Simulation summary

r²SCAN+rVV10 predicts that one H2 molecule in GeSe2 with an amorphous structure (at the bottleneck of one simulation cell, centered 2.21 Å from the nearest atom of the unperturbed glass, shortest guest–host contact H···Se 2.72 Å) (remark: a learned potential made the glass) has a hop distance over the barrier of 4.4 Å, a largest net host-atom displacement for the hop across the barrier of 0.5 Å, a migration energy E_m for that individual jump from its shallower side, computed with coarser settings of 0.24 eV and an E_m of that single hop from its lower-energy site (coarser settings) of 0.29 eV.